Simulation summary

At the r2SCAN level, a near-interface N dangling bond back-bonded to two Al and one Ga for Si3N4 on polar Al0.25Ga0.75N faces (0.8 Å into the Al0.25Ga0.75N from interface 2, the N face, (000-1), of Al0.25Ga0.75N against Si3N4, total charge 0, reaction: N-H + H′2 → N-H′ + HH′) (remark: one path at one site in one model; an end point may not be fully relaxed; not checked against measurements) shows an energy of the initial state relative to the neutral passivated site alone and H2 in the gas of 0.35 eV. According to r2SCAN, Ru interstitial in a-LaAlO3 (defect charge -1, energetically preferred site of each cell, arithmetic mean over cells) (remark: a learned potential made the glass) has a Bader charge of Ru of -0.48 e and a net spin moment of 1 μB. According to r2SCAN+rVV10, one Xe atom in amorphous silicon nitride with 20 at.% incorporated H (SiN:H, simulated as Si44N62H26) (TS structure at one cell's bottleneck, ring: 9 Si and 9 N, center to nearest atom of undisturbed glass: 1.68 Å, shortest contact: Xe–H 2.42 Å) (remark: the glass is a bond-switching model) has a Bader charge of Xe of 0.04 e, a largest displacement of an atom of the glass of 1.13 Å and a strain energy of the glass of 1.48 eV. According to r2SCAN+rVV10, an M-phase (P21/c) ZrO2 (001) film with 6 layers of metal ions and vacuum on both sides (H2O coverage of 1 per 27 Å² on each side) (remark: not checked against measurements) has a mean bond length of O bound to 2 cations (at the surface) of 1.99 Å, a mean Bader charge of O bound to 2 cations (at the surface) of -1.24 e, a mean bond length of O bound to 3 cations (at the surface) of 2.13 Å, a mean Bader charge of O bound to 3 cations (at the surface) of -1.33 e, a mean bond length of OH bound to 2 cations (at the surface) of 2.19 Å and a mean Bader charge of OH bound to 2 cations (at the surface) of -0.69 e. At the PBE0-D3(BJ)/SMD//B3LYP-D4 level, the aqueous cleavage of the Si-O bond of Si(CH3)3-OSiH3 (a cluster model of a low-k organosilicate) by HO2⁻ (keeping its O-O bond) (associative attack at 1 molar etchant, with 3 more water molecules included explicitly) (remark: this method missed its lab check; the change with temperature is unreliable) shows a log10 of the Eyring rate per bond in s⁻¹ (80 °C, 1 mol/L of etchant) of 1.2. At the HISS level, the hydrogen interstitial (H_i) in the vicinity of the monolayer MoS2/a-HfO2 interface (host a-HfO2, depth from interface 2: 5.9 Å, bonded neighbors: 1 O at q = +1, 2 Hf at q = -1) (remark: one site in one model; one charge is only metastable; not converged with the cell's size; the same calculation in HSE06 missed its lab check) shows a transition level above valence band of monolayer MoS2 (+1/-1) of 3.45 eV. According to a collision-limit estimate on r2SCAN-D4//PBE0-D3(BJ), the gas-phase reaction Ga(NH2) → Ga + NH2 (remark: not checked against measurements) has a log10 of an upper bound on the high-pressure rate constant in s⁻¹ (200 °C) of -22.6, a log10 of an upper bound on the high-pressure rate constant in s⁻¹ (300 °C) of -15.9 and a log10 of an upper bound on the high-pressure rate constant in s⁻¹ (400 °C) of -11.2. At the ωB97M-V/SMD//B3LYP-D4 level, the second intermediate in the aqueous cleavage of the Y-O bond of Y(OH)2(H2O)-OSi(OH)3 (a cluster model of a silicate of Y) by HF with H3O⁺ (3 further explicit waters, etchant at 1 mol/L, its parts already together, a path on which the metal first binds the new group; at this point: with the bond whole and a new group other than water on the metal) shows a Y-O Wiberg bond order (bond to the leaving group) of 0.28, an intrinsic atomic orbital charge on the central Y of 1.60 e, an intrinsic atomic orbital charge on the leaving O of -0.87 e and a Y-F Wiberg bond order (new bond) of 0.67. According to RPBE//rev-vdW-DF2, the reaction Ir(C2H4)2(acac)(g) + 7 HCOOH(g) → Ir(s) + 16 CO(g) + 29/2 H2(g) (acac: acetylacetonate) (remark: this method missed its lab check, putting depositions too far uphill) has an electronic reaction energy of 16.87 eV, a reaction free energy with each gas at 1 bar (200 °C) of -1.63 eV, a reaction free energy with each gas at 1 bar (300 °C) of -4.71 eV and a reaction free energy with each gas at 1 bar (400 °C) of -7.81 eV. According to r2SCAN, the 90° Shockley partial dislocation in GaAs (gallium arsenide) [F-43m, no. 216] (Burgers vector 1/6⟨112⟩, line along ⟨110⟩, glide plane (111), core structure: glide set, with the single-period reconstruction, dipole array with cores 20 Å apart) (remark: not checked against measurements; the cell has little or no gap, so it may not be converged) has a smallest bond angle (at the As core) of 90 degrees and a largest bond angle (at the As core) of 141 degrees. At the harmonic transition-state theory on rev-vdW-DF2 level, RhH(PF3)* dissociation into RhH* and PF3* on Rh(111) (remark: this method missed its lab check on barriers) shows a log10 of the backward rate constant in s⁻¹ (300 °C, per site at unit coverages) of 12.1. At the r2SCAN+rVV10//rev-vdW-DF2 level, the reaction TaI* + H* → Ta* + HI* on Al-terminated Al3Ta(110) (remark: this method puts whole depositions too far uphill) shows a reaction energy (each species adsorbed separately) of 2.25 eV.